Crystal	Case	Method	Remark	Site-averaged O K-edge onset shift ΔE_onset for O bonded to 2 In and 2 Zn (3 sites, relative to the same atom in the defect-free cell) [eV]	Site-averaged O K-edge onset shift ΔE_onset for O bonded to 3 In and 1 Ga (3 sites, relative to the same atom in the defect-free cell) [eV]	Site-averaged O K-edge onset shift ΔE_onset for O bonded to 1 In and 2 Ga (4 sites, relative to the same atom in the defect-free cell) [eV]	Shift of the onset of the O K-edge absorption (relative to the same atom without the defect, mean over the 7 sites where it's bonded to 1 In, 1 Ga and 1 Zn) [eV]	Shift of the onset of the O K-edge absorption (relative to the same atom without the defect, mean over the 5 sites where it's bonded to 1 In, 1 Ga and 2 Zn) [eV]	Site-averaged O K-edge onset shift ΔE_onset for O bonded to 1 In and 3 Zn (4 sites, relative to the same atom in the defect-free cell) [eV]
a-InGaZnO4	O atom (of those within 4 Å) whose 1s level changes most at an O vacancy (charge 0)	r2SCAN with half a core hole	such values missed their lab check; a learned potential made the glass; some sites may ionize in a larger cell; some sites include a lasting rearrangement of the glass	-0.19	-0.55	-0.84	-0.30	-0.19	-0.25